Crystal & Symmetry & Theory & Result \\
\hline
MgAu$_2$Sn & Cmcm, #63 & r2SCAN & elastic stiffness C11 101 GPa; elastic stiffness C12 73.8 GPa; elastic stiffness C13 86.8 GPa; elastic stiffness C22 108 GPa; elastic stiffness C23 66.2 GPa; elastic stiffness C33 120 GPa \\
CuScSe$_2$ & C2/m, #12 & r2SCAN & elastic stiffness C44 31.2 GPa; elastic stiffness C55 31.9 GPa; elastic stiffness C66 35.9 GPa; elastic stiffness C15 6.5 GPa; elastic stiffness C25 -5.0 GPa; elastic stiffness C35 -3.2 GPa \\
Ba$_3$Co$_2$O$_8$ & R$\bar{3}$m, #166 & r2SCAN+U & elastic stiffness C11 118 GPa; elastic stiffness C12 57.9 GPa; elastic stiffness C13 52.0 GPa; elastic stiffness C33 142 GPa; elastic stiffness C44 36.9 GPa; elastic stiffness C14 -7.7 GPa \\
ReSi$_2$O$_3$(PO$_4$)$_3$ & P$\bar{1}$, #2 & r2SCAN & elastic stiffness C24 2.2 GPa; elastic stiffness C25 -6.8 GPa; elastic stiffness C26 -1.6 GPa; elastic stiffness C34 7.0 GPa; elastic stiffness C35 -26.6 GPa; elastic stiffness C36 -2.8 GPa \\
TiCu7Al5 & Imm2 & r2SCAN & elastic stiffness C44 65.2 GPa; elastic stiffness C55 82.2 GPa; elastic stiffness C66 75.4 GPa \\
C$_{12}$H$_{13}$BrO$_3$ & P2$_1$, #4 & r2SCAN+rVV10 & elastic stiffness C46 3.5 GPa \\
Pt$_2$Ag$_3$Au$_4$ & C2/m, #12 & r2SCAN & elastic stiffness C44 50.6 GPa; elastic stiffness C55 59.0 GPa; elastic stiffness C66 40.7 GPa; elastic stiffness C15 -5.2 GPa; elastic stiffness C25 3.0 GPa; elastic stiffness C35 -5.4 GPa \\
CrVF6 & R-3 & r2SCAN+U & elastic stiffness C11 81.9 GPa; elastic stiffness C12 -13.8 GPa; elastic stiffness C13 36.7 GPa; elastic stiffness C33 120 GPa; elastic stiffness C44 67.9 GPa; elastic stiffness C14 -32.1 GPa \\
CaRh$_2$As$_2$ & P4/nmm, #129 & r2SCAN & elastic stiffness C11 157 GPa; elastic stiffness C12 101 GPa; elastic stiffness C13 116 GPa; elastic stiffness C33 181 GPa; elastic stiffness C44 46.0 GPa; elastic stiffness C66 32.6 GPa \\
Pd8Bi & I4/mmm & r2SCAN & elastic stiffness C11 244 GPa; elastic stiffness C12 103 GPa; elastic stiffness C13 153 GPa; elastic stiffness C33 190 GPa; elastic stiffness C44 56.6 GPa; elastic stiffness C66 9.5 GPa \\
Na$_2$TeO$_4$ & Pbcn, #60 & r2SCAN & elastic stiffness C44 46.1 GPa; elastic stiffness C55 18.6 GPa; elastic stiffness C66 32.3 GPa \\
CrW3(PO4)6 & P1 & r2SCAN+U & elastic stiffness C11 126 GPa; elastic stiffness C12 20.6 GPa; elastic stiffness C13 49.6 GPa; elastic stiffness C22 122 GPa; elastic stiffness C23 47.9 GPa; elastic stiffness C33 74.5 GPa \\